Simulation summary

According to r2SCAN, a neutral silicon antisite on the carbon site (next to 1 Mo and 5 Ti) in Mo<sub>2</sub>Ti<sub>6</sub>SiC<sub>3</sub> (C2) (24-atom supercell, elemental reference states) has an energy of formation of 2.16 eV.

According to AM05, a neutral Cs vacancy (16-fold site) in Cs2Li4AsSb (Pmm2) (32-atom cell, from the pure elements) (remark: doubtful: it includes the strain energy of another functional's geometry) has an energy of formation of 1.43 eV.

At the PBEsol level, a neutral niobium antisite on the palladium site in PdNb<sub>5</sub>Ta<sub>2</sub> (I4/mmm) (32-atom supercell, elemental reference states) shows an energy of formation of 0.60 eV.

According to MS1, a neutral bismuth antisite on the antimony site in K<sub>4</sub>Ag<sub>2</sub>SbBi (Amm2) (32-atom supercell, elemental reference states) (remark: doubtful: it includes the strain energy of another functional's geometry) has an energy of formation of 0.36 eV.